a shorted capacitor of wurtzite Al0.67Sc0.33N (0001) between Ti-ended TiN(111) electrodes, 8 cation planes thick, ordered alloy with zigzag chains of the rarer cation, rock-salt TiN strained to fit the film, single domain, with Si in place of all the outermost cations at its top interface, at the top electrode by PBEsol with a finer k-mesh on r2SCAN+rVV10 geometries (remark: the same calculation in r2SCAN+rVV10 missed its lab check; the electrode is strained by up to 5.6%; an interface reacted; carriers spilled into the film in r2SCAN+rVV10, so barriers and fields reflect a pinned band edge, not the interface; includes any change in the interface's bonding) -> change in the electron barrier on polarization switching (pointing away from the electrode minus toward it) -2.07 eV
NH2-terminated α-cristobalite SiO2(101) (4.9 NH2/nm²), C atom (in C4H10AlO; bonded to 3 H and Al) of the adsorbed product of the step N-H* + AlMe2(OiPr) → N-AlMe(OiPr)* + CH4, adsorbate coverage of 0.61 per nm² by HSE06 ΔSCF on r2SCAN+rVV10 geometries (remark: not checked against measurements; one of several forms of this termination; the surface is metastable, as it has a lower form; the product may have lower forms) -> core-level C 1s binding-energy shift (relative to C bonded to 3 H and Al in gaseous AlMe2(OiPr)) -1.73 eV
non-crystalline Ga-Zn oxide of metal composition Ga:Zn = 5:1, O atom (bonded to 2 Ga and 1 Zn; 1.89 Å from the defect) at interstitial H (charge +1; as a hydroxyl; nearest metals Ga at 2.4 Å, Ga at 2.4 Å, Ga at 2.5 Å, Ga at 2.9 Å and Zn at 3.1 Å) by LAK on r2SCAN geometries (remark: such values missed their lab check; a learned potential made the glass) -> quadrupole coupling C_Q of ¹⁷O -4.59 MHz
wurtzite ZnS with Mg on 25% of the cation sites, stress-free, one quasi-random Zn36Mg12S48 cell, uniform polarization reversal through the layered hexagonal structure by r2SCAN+rVV10 -> spontaneous polarization (half the charge switched along c) 61.8 μC/cm², mean travel of the anions relative to the cations 1.567 Å, effective charge of an anion over its travel -1.98 e